Simulation summary

We ran RPBE//r2SCAN+rVV10 on the reaction O-SiH2(NHtBu)* + HCOOH → O-SiH2(O2CH)* + tBuNH2 (co-reactant's ligand exchange; following O-H* + SiH2(NHtBu)2 → O-SiH2(NHtBu)* + tBuNH2; the grafted Si is bonded to one O of the surface) on α-cristobalite SiO₂(101) with a single-silanol surface concentration of 4.9 × 10¹⁴ cm⁻² (periodic cell with a 1.63 nm² cross section) (remark: not checked against measurements) and found that its adsorption energy E_ads of the reactant (negative = exothermic) is -0.18 eV, its overall reaction energy ΔE (isolated reactants → isolated products) is -0.34 eV and its reaction energy ΔE at the best site sampled, with reactants and products at infinite separation is -0.39 eV.